First-principles data

| crystal | symmetry | system | theory | density of states within about 0.4 eV of the Fermi level [states/eV per atom] | energy relative to the R-3m order with 100% unlike pairs [meV/atom] |
|---|---|---|---|---|---|
| rhombohedral TiW₂Mo₄Al intermetallic | R3̄m, #166 | R3̄m-type order, 50% pairs of dissimilar atoms | r2SCAN | 0.866 | 31.85 |